Simulation summary

hexagonal HfB₂ was studied in DFT-HSE06, where its N(E) within ~0.2 eV of E_F equals 0.078 states/eV per atom.

BP [P6̄m2] was studied in DFT (LDA), where its N(E) within ~0.2 eV of E_F equals 0.306 states/eV per atom, its mean carrier speed at the Fermi energy equals 14.23 10⁵ m/s and its energy difference ΔE with respect to the zincblende phase equals 1275 meV/atom.

Within MS2, NbCo2Sn [Fm-3m] is found to have a N(E) within ~0.2 eV of E_F of 0.418 states/eV per atom, a mean carrier speed at the Fermi energy of 3.354 10⁵ m/s, a spin polarization ratio near the Fermi energy of 86.66 % and a largest on-site spin moment of 1.323 μ_B.

Within r²SCAN+rVV10, Ga₂Al₃CoSc₃ [P6̄2m] is found to have a N(E) within ~0.2 eV of E_F of 0.370 states/eV per atom.

Within HSE03, AgAuZnLa [R3m] is found to have a N(E) within ~0.2 eV of E_F of 0.674 states/eV per atom and a mean carrier speed at the Fermi energy of 5.232 10⁵ m/s.

Ag₅CdSr [I4̄m2] was studied in DFT-r2SCAN (remark: doubtful), where its N(E) within ~0.2 eV of E_F equals 0.387 states/eV per atom.

Within SCAN+rVV10, Pt₂LaGe₂ [I4/mmm] (constrained to the LaNi₂Ge₂ lattice) is found to have a N(E) within ~0.2 eV of E_F of 0.622 states/eV per atom.

MoNbTaP₃ [Cm] was studied in MS-PBEl, where its N(E) within ~0.2 eV of E_F equals 0.373 states/eV per atom.

Within DFT (LDA), VGeO₄ [I4̄] (under uniaxial strain of -2% in the [001] direction) is found to have a N(E) within ~0.2 eV of E_F of 0.562 states/eV per atom, a spin polarization ratio near the Fermi energy of 99.68 % and a largest on-site spin moment of 0.875 μ_B.

Y3NiLi2Al3 [P-62m] (on the lattice of Y3NiZn2Al3) was studied in DFT-PBEsol, where its N(E) within ~0.2 eV of E_F equals 0.965 states/eV per atom.

Within rev-vdW-DF2, AuAsS2 [Cm] is found to have a N(E) within ~0.2 eV of E_F of 0.159 states/eV per atom and a mean carrier speed at the Fermi energy of 2.879 10⁵ m/s.

RuSr₂BO₆ [Fm3̄m] was studied in WC (remark: not the ground state), where its N(E) within ~0.2 eV of E_F equals 0.468 states/eV per atom, its spin polarization ratio near the Fermi energy equals -6.38 % and its largest on-site spin moment equals 0.704 μ_B.

Within r²SCAN+D3(BJ), AlAg₆Zn [P6̄m2] is found to have a N(E) within ~0.2 eV of E_F of 0.308 states/eV per atom.

NbZr₂N₃ [P3̄m1] was studied in DFT-r2SCAN, where its N(E) within ~0.2 eV of E_F equals 0.348 states/eV per atom, its Drude plasma energy ħω_p averaged over directions equals 7.990 eV, its Drude ħω_p (ab-plane component) equals 8.231 eV, its c-axis unscreened plasma energy equals 7.486 eV, its product of resistivity and electron mean free path, averaged over directions equals 7.164 10⁻¹⁶ Ω m² and its bulk resistivity × MFP, basal plane equals 6.589 10⁻¹⁶ Ω m².

Within DFT-PBEsol, Al₂NiRuTi₂ [P6̄m2] is found to have a N(E) within ~0.2 eV of E_F of 0.763 states/eV per atom, a Voigt–Reuss–Hill shear modulus of 48.78 GPa, a VRH Young's modulus of 133.0 GPa, a second-order elastic constant C11 of 277.7 GPa, a second-order elastic constant C12 of 142.8 GPa and a second-order elastic constant C13 of 96.44 GPa.

Within SCAN, CSi₃ [R3m] is found to have a N(E) within ~0.2 eV of E_F of 0.133 states/eV per atom.